| crystal | system | method | remark | result |
|---|---|---|---|---|
| clean diamond(100)-(2×1) surface with symmetric dimers | Cl atom (bonded to Mo) of intact adsorbed MoO2Cl2, coverage 0.99 per nm² | r2SCAN on r2SCAN+rVV10 geometries | partly dissociated, with a bond stretched by over 18% | Bader charge of Cl (ground state) -0.54 e; Bader charge of Cl (with the core hole, counting its charge) 0.09 e; adsorbate's gain of Bader electrons with the core hole (which overstates the charge transfer) 0.36 |
| α-cristobalite SiO2(101) with 4.9 single silanols per nm² | Cl atom (in ClHSSb; bonded to Sb) of the adsorbed product of the step O-SbCl2* + H2S → O-SbCl(SH)* + HCl (earlier: SbCl3 binds at O-H and loses Cl as HCl), coverage 0.61 per nm² | r2SCAN on r2SCAN+rVV10 geometries | the product may have lower forms | Bader charge of Cl (ground state) -0.57 e |
| bare Ta(110) surface | Cl atom (bonded to 3 Ta of the surface) of reacted SiMe3Cl (split into C3H9Si (on Ta) and Cl (on Ta)), coverage 0.81 per nm² | r2SCAN on r2SCAN+rVV10 geometries | other products may be lower | Bader charge of Cl (ground state) -0.75 e; Bader charge of Cl (with the core hole, counting its charge) -0.18 e; adsorbate's gain of Bader electrons with the core hole (which overstates the charge transfer) 0.47 |
| bare CoSi2(111), ending in a Si-Co-Si trilayer | Cl atom (bonded to Si of the surface; one of 2 alike) of reacted PCl3 (split into P (on Co and Si), 2 × Cl (on Si) and Cl (on Co and Si)), coverage 0.91 per nm² | r2SCAN on r2SCAN+rVV10 geometries | other products may be lower | Bader charge of Cl (ground state) -0.73 e; Bader charge of Cl (with the core hole, counting its charge) -0.07 e; adsorbate's gain of Bader electrons with the core hole (which overstates the charge transfer) 0.42; range of the initial-state Cl 2p3/2 shifts over the like atoms (highest less lowest) 0.22 eV |
| bare Mo(110) | Cl atom (bonded to W) of intact adsorbed WOCl4, coverage 0.89 per nm² | r2SCAN on r2SCAN+rVV10 geometries | partly dissociated, with a bond stretched by over 18%; at best metastable, as a reacted form is lower; a charge-transfer final state, so the main line may lie higher | Bader charge of Cl (with the core hole, counting its charge) 0.01 e; adsorbate's gain of Bader electrons with the core hole (which overstates the charge transfer) 0.85 |
| Ru(0001)-(2×2) with 0.25 ML of O in hcp sites | Cl atom (in CH3ClSi; bonded to Si, and to Ru of the surface) of reacted SiMeCl3 (split into CH3ClSi (on O and Ru) and 2 × Cl (on Ru)), coverage 0.99 per nm² | r2SCAN on r2SCAN+rVV10 geometries | other products may be lower | Bader charge of Cl (ground state) -0.66 e; Bader charge of Cl (with the core hole, counting its charge) -0.06 e; adsorbate's gain of Bader electrons with the core hole (which overstates the charge transfer) 0.66 |
| monoclinic ZrO2(-111) hydroxylated to 4.5 bridged OH groups/nm² | Cl atom (in Cl4Ta; bonded to Ta; accepting an H bond from O) of the adsorbed product of the step O-H* + TaCl5 → O-TaCl4* + HCl, coverage 0.75 per nm² | r2SCAN on r2SCAN+rVV10 geometries | the product may have lower forms | Bader charge of Cl (ground state) -0.60 e; Bader charge of Cl (with the core hole, counting its charge) 0.06 e; adsorbate's gain of Bader electrons with the core hole (which overstates the charge transfer) 0.21 |
| clean β-Si3N4(0001) surface | Cl atom (bonded to Si; Cl-Si 2.09 Å; one of 2 alike) of intact adsorbed Si2Cl6, coverage 0.67 per nm² | r2SCAN on r2SCAN+rVV10 geometries | the surface is metastable, as it has a lower form; partly dissociated, with a bond stretched by over 18%; at best metastable, as a reacted form is lower | Bader charge of Cl (ground state) -0.73 e; Bader charge of Cl (with the core hole, counting its charge) 0.01 e; adsorbate's gain of Bader electrons with the core hole (which overstates the charge transfer) 0.19; range of the initial-state Cl 2p3/2 shifts over the like atoms (highest less lowest) 0.22 eV |
| hydroxylated anatase TiO2(001), with 4.7 terminal OH per nm² | Cl atom (bonded to Ti, and to Ti of the surface; accepting an H bond from O; one of 2 alike) of intact adsorbed TiCl4, coverage 0.78 per nm² | r2SCAN on r2SCAN+rVV10 geometries | the real surface's full reconstruction is left out; a bond of the surface opens | Bader charge of Cl (ground state) -0.64 e; Bader charge of Cl (with the core hole, counting its charge) 0.03 e; adsorbate's gain of Bader electrons with the core hole (which overstates the charge transfer) 0.20; range of the initial-state Cl 2p3/2 shifts over the like atoms (highest less lowest) 0.06 eV |
| fluorinated m-HfO2(-111) slab with 18.3 F atoms per nm² of surface | Cl atom (bonded to Al, and to Hf of the surface) of intact adsorbed AlMe2Cl, coverage 0.76 per nm² | r2SCAN on r2SCAN+rVV10 geometries | the surface is metastable, as it has a lower form; a bond of the surface opens | Bader charge of Cl (ground state) -0.74 e; Bader charge of Cl (with the core hole, counting its charge) 0.00 e; adsorbate's gain of Bader electrons with the core hole (which overstates the charge transfer) 0.17 |
| additional Cl atom in a-Al60Ti40 | in one cell, at the most stable site, with nearby atoms Ti 2.34, Ti 2.34, Ti 2.45, Ti 2.63, Al 2.66 Å away | r2SCAN | a most stable site has a host atom moved to another place, and a lower one may have been missed; a learned potential made the glass | Bader charge of Cl -1.00 e; rough partial volume of Cl 20.6 Å³; change in the cell's magnetic moment on adding Cl -1.70 μB; largest displacement of a host atom (one of Al) 2.05 Å |
| Ge(100)-(2×1), with one H on each dimer atom | Cl atom (in Cl3Si; bonded to Si; one of 3 alike) of the adsorbed product of the step Ge-H* + SiCl4 → Ge-SiCl3* + HCl, coverage 0.78 per nm² | r2SCAN on r2SCAN+rVV10 geometries | the product may have lower forms | Bader charge of Cl (ground state) -0.75 e; Bader charge of Cl (with the core hole, counting its charge) -0.02 e; adsorbate's gain of Bader electrons with the core hole (which overstates the charge transfer) 0.33 |
| hydroxylated wurtzite ZnO(10-10), with 3.0 terminal OH, 3.0 bridging OH and 3.0 H2O per nm² | Cl atom (in Cl3Si; bonded to Si; one of 3 alike) of the adsorbed product of the step O-H* + SiCl4 → O-SiCl3* + HCl, coverage 0.75 per nm² | r2SCAN on r2SCAN+rVV10 geometries | the product may have lower forms | Bader charge of Cl (ground state) -0.75 e; Bader charge of Cl (with the core hole, counting its charge) 0.01 e; adsorbate's gain of Bader electrons with the core hole (which overstates the charge transfer) 0.13; range of the initial-state Cl 2p3/2 shifts over the like atoms (highest less lowest) 0.13 eV |
| clean a-Al2O3 slab | Cl atom (bonded to Si, and to Al of the surface) of intact adsorbed SiH2Cl2, coverage 0.90 per nm² | r2SCAN on r2SCAN+rVV10 geometries | one small patch, and a learned potential made the glass; at best metastable, as a reacted form is lower | Bader charge of Cl (ground state) -0.78 e; Bader charge of Cl (with the core hole, counting its charge) -0.03 e; adsorbate's gain of Bader electrons with the core hole (which overstates the charge transfer) 0.11 |
| bare Si0.5Ge0.5(100) in the p(2×2) buckled-dimer reconstruction | Cl atom (bonded to Hf, and to Si of the surface; one of 2 alike) of intact adsorbed HfCl4, coverage 0.82 per nm² | r2SCAN on r2SCAN+rVV10 geometries | one random arrangement of the alloy | Bader charge of Cl (ground state) -0.69 e; Bader charge of Cl (with the core hole, counting its charge) -0.04 e; adsorbate's gain of Bader electrons with the core hole (which overstates the charge transfer) 0.26 |